First-principles data

r²SCAN+rVV10 gives the reaction Ru(EtCp)2 → C14H17Ru* + H* (by C-H scission; Ru(EtCp)2 = bis(ethylcyclopentadienyl)ruthenium) at a full inhibitor layer of benzoic acid (bound by PhCOOH → C7H5O2* + ½ H2; 1.9 per nm²), less one molecule per cell, on bare Ru(0001) surface (1.57 nm² supercell) (remark: an unconfirmed saddle; the inhibitors move aside, over an unknown barrier) a TS bond length of the reacting C–H pair of 1.43 Å, a TS bond length of the reacting H–Ru pair of 1.72 Å and a TS bond length of the reacting C–Ru pair of 2.09 Å.
transition-state theory on r²SCAN+rVV10 gives the reaction Ru(tmm)(CO)3 → Ru(tmm)(CO)2* + CO* (Ru(tmm)(CO)3 = tricarbonyl(trimethylenemethane)ruthenium) at a full inhibitor layer of pyridine (bound by pyridine → C5H4N* + ½ H2; 4.7 per nm²), less one molecule per cell, on bare Cu(111) surface (supercell area 1.48 nm², p_gas = 10 Pa) (remark: not checked against measurements; an unconfirmed saddle; the inhibitors move aside, over an unknown barrier; with estimated vibrations) a log10 of the frequency factor for reaction of the adsorbed molecule in s⁻¹ at 250 °C of 12.6, a base-10 logarithm of the unimolecular rate constant from the adsorbed state in s⁻¹ at 250 °C of -1.8, a log10 of the back-reaction rate constant in s⁻¹ at 250 °C of 9.7 and a log10 of forward reaction events per site per second at 250 °C, disregarding the reverse reaction of -10.5.
optB88-vdW//r²SCAN+rVV10 gives the reaction O-H* + Hf(NMe2)4 → O-Hf(NMe2)3* + HNMe2 (Hf(NMe2)4 = tetrakis(dimethylamido)hafnium) at a full inhibitor layer of dichlorodimethylsilane (bound by SiMe2Cl2 + H* → SiC2H6Cl* + HCl; 3.3 per nm²), less one molecule per cell, on amorphous HfO2 with 6.7×10¹⁴ OH/cm² (1.19 nm² supercell) (remark: not checked against measurements; one patch of a glass that a learned potential made) a ΔE_rxn (separated reactants → adsorbed products) of -1.37 eV and a ΔEr for non-interacting reactants going to non-interacting products of -1.18 eV.
transition-state theory on rev-vdW-DF2//r²SCAN+rVV10 gives the reaction O-H* + Ru(EtCp)2 → O-Ru(EtCp)* + EtCpH (Ru(EtCp)2 = bis(ethylcyclopentadienyl)ruthenium) at a full inhibitor layer of octylphosphonic acid (bound by OctPO3H2 + OH* → PC8H18O3* + H2O; 4.1 per nm²), less one molecule per cell, on amorphous SiO2 with 4.1×10¹⁴ OH/cm² (supercell area 1.45 nm², p_gas = 10 Pa) (remark: not checked against measurements; from a constrained structure, not a true saddle; one patch of a glass that a learned potential made; the reference layer relaxed to a lower form; the separated products may be too high; the slab has a lower form; with estimated vibrations) a log10 of the net rate per site in s⁻¹ at 150 °C, for this reaction in the absence of competing ones of -37.4, a log10 of the net rate per site in s⁻¹ at 250 °C, for this reaction in the absence of competing ones of -30.9 and a log10 of the net rate per site in s⁻¹ at 350 °C, for this reaction in the absence of competing ones of -26.4.
optB88-vdW//r²SCAN+rVV10 gives HfCl4 adsorbed on a full inhibitor layer of pinacolborane (bound by HBpin → BC6H12O2* + ½ H2; 2.7 per nm²), less one molecule per cell, on bare W(110) surface (1.48 nm² supercell) (remark: not checked against measurements; the inhibitors move aside, over an unknown barrier) an energy of molecular adsorption, with negative values meaning bound of -2.80 eV.
transition-state theory on r²SCAN+rVV10 gives the reaction F* + Hf(NEtMe)4 → NEtMe* + HfF(NEtMe)3 (Hf(NEtMe)4 = tetrakis(ethylmethylamido)hafnium) on TiN(111) with F adsorbed at full coverage in the would-be N positions of the next layer (supercell area 0.93 nm², p_gas = 10 Pa) (remark: this method missed its lab check on sticking probabilities; a higher saddle may lie on the way; a structure isn't fully relaxed; crowded by its periodic images) an Arrhenius activation energy for reaction from the adsorbed state (250 °C) of 1.90 eV, a log10 of the frequency factor for reaction of the adsorbed molecule in s⁻¹ at 250 °C of 9.9, a base-10 logarithm of the unimolecular rate constant from the adsorbed state in s⁻¹ at 250 °C of -8.5, a log10 of the back-reaction rate constant in s⁻¹ at 250 °C of -1.3 and a log10 of the reaction probability per impingement at T = 250 °C of -19.4.
transition-state theory on optB88-vdW//r²SCAN+rVV10 predicts that dicarbonyl(methylcyclopentadienyl)(nitrosyl)molybdenum adsorbed on amorphous MoO3 with 4.1 OH per nm² (a model of molybdenum's native oxide) (1.46 nm² cell) (remark: not checked against measurements; one patch of a glass that a learned potential made) has an Arrhenius Ea for molecular desorption at 250 °C of 1.17 eV, a common logarithm of k_des in s⁻¹ for the molecularly adsorbed species leaving intact at 150 °C of 4.5, a common logarithm of k_des in s⁻¹ for the molecularly adsorbed species leaving intact at 250 °C of 7.2, a common logarithm of k_des in s⁻¹ for the molecularly adsorbed species leaving intact at 350 °C of 9.0 and a common logarithm of k_des in s⁻¹ for the molecularly adsorbed species leaving intact at 450 °C of 10.2.
rev-vdW-DF2//r²SCAN+rVV10 predicts that the reaction CoCp2 → C10H9Co* + H* (by C-H scission; CoCp2 = bis(cyclopentadienyl)cobalt) at a full inhibitor layer of butanethiol (bound by BuSH → C4H9S* + ½ H2; 6.1 per nm²), less one molecule per cell, on bare Co(0001) surface (1.47 nm² supercell) (remark: not checked against measurements; a higher saddle may lie on the way; an unconfirmed saddle) has an energy of the transition state with respect to the separated reactants of 0.88 eV and an inhibitor-induced shift in transition-state energy (inhibited minus uninhibited surface, each at its best site) of 1.93 eV.
r²SCAN+rVV10 predicts that the reaction O-[C4H12NSi]* + MoO2(acac)2 → O-MoO(acac)2(O[C4H12NSi])* (MoO2(acac)2 = bis(acetylacetonato)dioxomolybdenum) at a full inhibitor layer of bis(dimethylamino)dimethylsilane (bound by SiMe2(NMe2)2 + H* → SiC4H12N* + C2H7N; 1.8 per nm²) on amorphous Al2O3 with 7.2×10¹⁴ OH/cm² (1.11 nm² supercell) (remark: not checked against measurements; crowded by its periodic images; one patch of a glass that a learned potential made; the slab has a lower form) has an activation barrier from the adsorbed state of 2.49 eV.
r²SCAN+rVV10 predicts that the reaction MoO2Cl2 → MoO2Cl* + Cl* at a full inhibitor layer of CF3C2H4SH (bound by CF3C2H4SH → C3H4SF3* + ½ H2; 5.9 per nm²) on bare Mo(110) surface (1.54 nm² supercell) (remark: not checked against measurements; the inhibitors move aside, over an unknown barrier) has a ΔE_rxn (separated reactants → adsorbed products) of -2.46 eV.
transition-state theory on optB88-vdW//r²SCAN+rVV10 predicts that the reaction RuH(dmpd)* + H2 → RuH2* + Hdmpd on Si(100)-(2×1), with one H on each dimer atom, carrying the product of Si-H* + Ru(dmpd)2 → Si-Ru(dmpd)* + Hdmpd (with further changes of bonds) (supercell area 1.18 nm², p_gas = 10 Pa) (remark: not checked against measurements; a higher saddle may lie on the way; other bonds change too; the precursor's own reaction is doubtful) has a log10 of the back-reaction rate constant in s⁻¹ at 250 °C of 6.8.
rev-vdW-DF2//r²SCAN+rVV10 predicts that the reaction MoO2Cl2 → MoO2Cl* + Cl* at a full inhibitor layer of pyridine (bound by pyridine → C5H4N* + ½ H2; 4.2 per nm²) on bare Pt(111) (1.67 nm² cell) (remark: not checked against measurements; from a constrained structure, not a true saddle; the inhibitors move aside, over an unknown barrier; the top may be a constrained point on the way into the layer) has an energy of the transition state with respect to the separated reactants of 0.11 eV and an inhibitor-induced shift in transition-state energy (inhibited minus uninhibited surface, each at its best site) of 1.20 eV.